Computed values

At the r²SCAN+rVV10 level, boron nitride [P-6m2] (ε_biax = +2% in the (0001) plane) shows an ε_zz (z normal to the (0001) plane) of 0.112 %. According to DFT (PBE), WTaN2 [P3m1] (ε_biax = +1.5% in the (0001) plane) has an ε_zz (z normal to the (0001) plane) of -1.341 %. According to DFT (PBE), MoTiN2 [P63/mmc] (ε_biax = -2% in the (0001) plane) has an ε_zz (z normal to the (0001) plane) of 0.823 %. At the PBE+D3(BJ) level, ReMoS3Se [P-6m2] (ε_biax = +2% in the (0001) plane) shows an ε_zz (z normal to the (0001) plane) of -1.632 %. According to r²SCAN+D3(BJ), Ti2ZrHfSe8 [P3m1] (ε_biax = +2% in the (0001) plane) has an ε_zz (z normal to the (0001) plane) of -1.036 %. According to DFT (PBEsol), ordered Sr0.5Ca0.5F2 [R-3m] (ε_biax = +3% in the (0001) plane) has an ε_zz (z normal to the (0001) plane) of -2.634 %. According to DFT (PBEsol), Al2Ga4N3P3 [P3m1] (ε_biax = +1% in the (0001) plane) has an ε_zz (z normal to the (0001) plane) of -0.539 %. According to DFT (PBEsol), Zn2CdMgO4 [P3m1] (ε_biax = -2.25% in the (0001) plane) has an ε_zz (z normal to the (0001) plane) of 2.168 %.